First-principles data

formula, symmetry, case, method, remark, top zone-centre optical mode [cm^-1]
TiSiC2, P-4m2, -1% strain applied along the [001] axis, MACE-MPA-0 (machine-learned potential), without LO-TO splitting, 628
orthorhombic RuB2, -, [001]–[100] shear strain: +2.25%, DFT (PBEsol), without LO-TO splitting, 836
TaMn4Ru, F-43m, -, DFT (r2SCAN), without LO-TO splitting, 281
In2AlN2As, P3m1, lattice parameters set to In2AlN2P values, DFT (r2SCAN), without LO-TO splitting, 755
Sr5CdO6, C2/m, -, DFT (PBEsol), without LO-TO splitting, 432
HfAuZn2, F-43m, -, vdW-DF3-opt2, without LO-TO splitting, 161
Ta2Sn2S7Se, P3m1, -, r²SCAN+D3(BJ), without LO-TO splitting, 387
BaAl4, I4/mmm, -, DFT (PBEsol), without LO-TO splitting, 342